Ru$_2$Ni$_2$GeSi in P4mm was studied in DFT-r2SCAN, where its (ρλ)_avg over directions equals 18.38 10⁻¹⁶ Ω m², its (ρλ)_ab equals 17.52 10⁻¹⁶ Ω m² and its ρ$_0$ × λ (∥ c) equals 20.37 10⁻¹⁶ Ω m².

Ti2ZrNi in P4/mmm was studied in DFT-PBEsol, where its (ρλ)_avg over directions equals 11.11 10⁻¹⁶ Ω m², its (ρλ)_ab equals 10.90 10⁻¹⁶ Ω m², its ρ$_0$ × λ (∥ c) equals 11.55 10⁻¹⁶ Ω m², its Poisson's ratio (Voigt–Reuss–Hill average) equals 0.311, its longitudinal sound velocity v$_l$ (polycrystalline) equals 5.686 km/s and its transverse wave speed c$_T$ in a polycrystalline solid equals 2.978 km/s.

W$_2$IrCo in I4/mmm (constrained to the W$_2$IrRh lattice) was studied in DFT-PBEsol, where its (ρλ)_avg over directions equals 8.478 10⁻¹⁶ Ω m², its (ρλ)_ab equals 8.022 10⁻¹⁶ Ω m² and its ρ$_0$ × λ (∥ c) equals 9.568 10⁻¹⁶ Ω m².

Within DFT-PBEsol, La$_2$AuSb in P4/mmm is found to have a (ρλ)_avg over directions of 17.28 10⁻¹⁶ Ω m², a (ρλ)_ab of 17.32 10⁻¹⁶ Ω m², a ρ$_0$ × λ (∥ c) of 17.20 10⁻¹⁶ Ω m², a Poisson's ratio (Voigt–Reuss–Hill average) of 0.352, a longitudinal sound velocity v$_l$ (polycrystalline) of 3.306 km/s and a transverse wave speed c$_T$ in a polycrystalline solid of 1.581 km/s.

Within DFT-PBEsol, SrPd2Ga in R-3m is found to have a (ρλ)_avg over directions of 11.24 10⁻¹⁶ Ω m², a (ρλ)_ab of 8.650 10⁻¹⁶ Ω m², a ρ$_0$ × λ (∥ c) of 28.11 10⁻¹⁶ Ω m², a Poisson's ratio (Voigt–Reuss–Hill average) of 0.318, a longitudinal sound velocity v$_l$ (polycrystalline) of 3.695 km/s and a transverse wave speed c$_T$ in a polycrystalline solid of 1.909 km/s.

LaTiZnGe$_2$ in I$\bar{4}$m2 was studied in DFT-r2SCAN, where its (ρλ)_avg over directions equals 35.29 10⁻¹⁶ Ω m², its (ρλ)_ab equals 35.02 10⁻¹⁶ Ω m² and its ρ$_0$ × λ (∥ c) equals 35.85 10⁻¹⁶ Ω m².

Within DFT-PBEsol, MoIr$_2$Cu in P4/mmm is found to have a (ρλ)_avg over directions of 5.552 10⁻¹⁶ Ω m², a (ρλ)_ab of 4.966 10⁻¹⁶ Ω m², a ρ$_0$ × λ (∥ c) of 7.267 10⁻¹⁶ Ω m², a Poisson's ratio (Voigt–Reuss–Hill average) of 0.296, a longitudinal sound velocity v$_l$ (polycrystalline) of 5.318 km/s and a transverse wave speed c$_T$ in a polycrystalline solid of 2.860 km/s.

Within DFT-PBEsol, Nb$_2$AuC in R3m is found to have a (ρλ)_avg over directions of 9.713 10⁻¹⁶ Ω m², a (ρλ)_ab of 8.813 10⁻¹⁶ Ω m², a ρ$_0$ × λ (∥ c) of 12.20 10⁻¹⁶ Ω m², a Poisson's ratio (Voigt–Reuss–Hill average) of 0.348, a longitudinal sound velocity v$_l$ (polycrystalline) of 5.211 km/s and a transverse wave speed c$_T$ in a polycrystalline solid of 2.517 km/s.

Zr$_2$ZnN in R$\bar{3}$m was studied in DFT-PBEsol, where its (ρλ)_avg over directions equals 14.40 10⁻¹⁶ Ω m², its (ρλ)_ab equals 13.09 10⁻¹⁶ Ω m², its ρ$_0$ × λ (∥ c) equals 17.99 10⁻¹⁶ Ω m², its Poisson's ratio (Voigt–Reuss–Hill average) equals 0.309, its longitudinal sound velocity v$_l$ (polycrystalline) equals 5.573 km/s and its transverse wave speed c$_T$ in a polycrystalline solid equals 2.931 km/s.

Within DFT-PBEsol, HfTaZn$_2$ in P4/mmm is found to have a (ρλ)_avg over directions of 10.47 10⁻¹⁶ Ω m², a (ρλ)_ab of 8.257 10⁻¹⁶ Ω m², a ρ$_0$ × λ (∥ c) of 22.64 10⁻¹⁶ Ω m², a Poisson's ratio (Voigt–Reuss–Hill average) of 0.309, a longitudinal sound velocity v$_l$ (polycrystalline) of 4.280 km/s and a transverse wave speed c$_T$ in a polycrystalline solid of 2.251 km/s.

PtPd$_2$Cu in P4/mmm was studied in DFT-PBEsol, where its (ρλ)_avg over directions equals 5.972 10⁻¹⁶ Ω m², its (ρλ)_ab equals 6.192 10⁻¹⁶ Ω m², its ρ$_0$ × λ (∥ c) equals 5.576 10⁻¹⁶ Ω m², its Poisson's ratio (Voigt–Reuss–Hill average) equals 0.361, its longitudinal sound velocity v$_l$ (polycrystalline) equals 4.656 km/s and its transverse wave speed c$_T$ in a polycrystalline solid equals 2.174 km/s.

YNbN$_2$ in R$\bar{3}$m was studied in DFT-PBEsol, where its (ρλ)_avg over directions equals 10.43 10⁻¹⁶ Ω m², its (ρλ)_ab equals 8.923 10⁻¹⁶ Ω m², its ρ$_0$ × λ (∥ c) equals 15.74 10⁻¹⁶ Ω m², its Poisson's ratio (Voigt–Reuss–Hill average) equals 0.246, its longitudinal sound velocity v$_l$ (polycrystalline) equals 7.868 km/s and its transverse wave speed c$_T$ in a polycrystalline solid equals 4.569 km/s.

La2AsSe in R-3m was studied in DFT-PBEsol, where its (ρλ)_avg over directions equals 19.01 10⁻¹⁶ Ω m², its (ρλ)_ab equals 19.17 10⁻¹⁶ Ω m², its ρ$_0$ × λ (∥ c) equals 18.68 10⁻¹⁶ Ω m², its Poisson's ratio (Voigt–Reuss–Hill average) equals 0.268, its longitudinal sound velocity v$_l$ (polycrystalline) equals 4.471 km/s and its transverse wave speed c$_T$ in a polycrystalline solid equals 2.516 km/s.

Within DFT-PBEsol, NbCuZn in P$\bar{6}$m2 is found to have a (ρλ)_avg over directions of 10.23 10⁻¹⁶ Ω m², a (ρλ)_ab of 19.16 10⁻¹⁶ Ω m², a ρ$_0$ × λ (∥ c) of 5.292 10⁻¹⁶ Ω m², a Poisson's ratio (Voigt–Reuss–Hill average) of 0.307, a longitudinal sound velocity v$_l$ (polycrystalline) of 5.451 km/s and a transverse wave speed c$_T$ in a polycrystalline solid of 2.878 km/s.

VAu in P4/mmm was studied in DFT-PBEsol, where its (ρλ)_avg over directions equals 6.295 10⁻¹⁶ Ω m², its (ρλ)_ab equals 5.262 10⁻¹⁶ Ω m², its ρ$_0$ × λ (∥ c) equals 10.36 10⁻¹⁶ Ω m², its Poisson's ratio (Voigt–Reuss–Hill average) equals 0.331, its longitudinal sound velocity v$_l$ (polycrystalline) equals 4.692 km/s and its transverse wave speed c$_T$ in a polycrystalline solid equals 2.361 km/s.

ScZrAuZn in P4mm was studied in DFT-PBEsol, where its (ρλ)_avg over directions equals 13.90 10⁻¹⁶ Ω m², its (ρλ)_ab equals 12.47 10⁻¹⁶ Ω m², its ρ$_0$ × λ (∥ c) equals 18.06 10⁻¹⁶ Ω m², its Poisson's ratio (Voigt–Reuss–Hill average) equals 0.383, its longitudinal sound velocity v$_l$ (polycrystalline) equals 4.109 km/s and its transverse wave speed c$_T$ in a polycrystalline solid equals 1.791 km/s.